Computed values

Q: What does r2SCAN ΔSCF on r2SCAN+rVV10 geometries give for an O atom (bonded to Ru) of intact adsorbed RuO4 on clean m-HfO₂(001) (coverage 0.95 per nm²) (remark: its lab check passed, but had no case like this; the surface is metastable, as it has a lower form; a bond of the surface opens; less sure, as electrons probably drifted into a level that the hole pulls down)?
A: The core-level O 1s binding energy (from the vacuum level of the adsorbate-free surface, calibrated to one measured line) is 537.80 eV, the core-level O 1s binding-energy shift (relative to the substrate's own line) is 1.75 eV and the final-state (screening) part of the O 1s shift (relative to the substrate's own line) is -0.95 eV.

Q: What does PBEsol ΔSCF on r2SCAN+rVV10 geometries give for a surface O atom (bonded to Si, and to Si of the adsorbate; accepting an H bond from O; 0.1 Å above the adsorbate-free surface's top heavy atom) beside the adsorbed product of the step O-SiH(NMe2)2* + O3 → O-Si(NMe2)2(OOOH)* (earlier: SiH(NMe2)3 binds at O-H and loses NMe2 as HNMe2) on (101) surface of α-cristobalite SiO₂ with a single-silanol density of 4.9 nm⁻² (coverage 0.61 per nm²) (remark: its lab check passed, but had no case like this; the product may have lower forms)?
A: The core-level O 1s binding energy (from the vacuum level of the adsorbate-free surface, calibrated to one measured line) is 538.14 eV and the core-level O 1s binding-energy shift (relative to the substrate's own line) is 0.19 eV.